## Ga4Al3 (space group P6_3/m, #176)
r²SCAN results
ρλ along the worst axis: 18.4 ×10⁻¹⁶ Ω m²

## ZrTa (space group P4/nmm, #129)
r²SCAN results
ρλ along the worst axis: 12.5 ×10⁻¹⁶ Ω m²

## MgAg4Al2 (space group R-3m)
r²SCAN results
ρλ along the worst axis: 14.6 ×10⁻¹⁶ Ω m²

## La2NiCuZn4 (space group Amm2, #38)
r²SCAN results
ρλ along the worst axis: 35.3 ×10⁻¹⁶ Ω m²

## La2Rh4PdSn3 (space group P-4m2, #115)
r²SCAN results
ρλ along the worst axis: 52.3 ×10⁻¹⁶ Ω m²

## TaV3Se8 (space group R-3m, #166)
r2SCAN+rVV10 results
ρλ along the worst axis: 246 ×10⁻¹⁶ Ω m²
spin polarization P of the electric current: 24 %

## Hf4Ti3Nb (space group Pmm2, #25)
r²SCAN results
ρλ along the worst axis: 23.6 ×10⁻¹⁶ Ω m²

## Pd3CuAu4 (space group C2/m, #12)
r²SCAN results
ρλ along the worst axis: 12.9 ×10⁻¹⁶ Ω m²

## FeCoGaAl (space group Pmmm, #47)
r²SCAN results
ρλ along the worst axis: 16.0 ×10⁻¹⁶ Ω m²
spin polarization P of the electric current: 5 %

## Ni15Zn4Sn (space group P4/mmm, #123)
r²SCAN results
ρλ along the worst axis: 18.8 ×10⁻¹⁶ Ω m²
spin polarization P of the electric current: 23 %

## TiMnPt2Ga2 (space group P-3m1)
r²SCAN results
ρλ along the worst axis: 12.1 ×10⁻¹⁶ Ω m²
spin polarization P of the electric current: 13 %

## YPd5Al2 (space group I4/mmm, #139)
r²SCAN results
ρλ along the worst axis: 35.0 ×10⁻¹⁶ Ω m²